At the transition-state theory on optB88-vdW//r2SCAN+rVV10 (no better than guessing on published processes) level, the initial uptake of MoCl5 after the inhibitor diethyl disulfide (100 Pa; a layer with a one-molecule gap in each cell wherever it stays) on bare Mo(110) versus amorphous Si3N4 with 4.3 NH2 and 4.3 NH per nm² (precursor at 10 Pa) (remark: r2SCAN+rVV10 missed its lab check on sticking probabilities; first steps on ideal surfaces, not a film's selectivity; one patch of a glass that a learned potential made; the slab has a lower form; this approach missed its lab check on selectivity; uptake on Mo(110) is rough; uptake on Si3N4 may be too high) shows a log10 of the ratio of the uptake rate on Mo(110) to that on Si3N4 at 250 °C of 0.0, a log10 of the ratio of the uptake rate on Mo(110) to that on Si3N4 at 400 °C of 0.0 and a log10 of the ratio of the uptake rate on Mo(110) to that on Si3N4 at 550 °C of 0.4.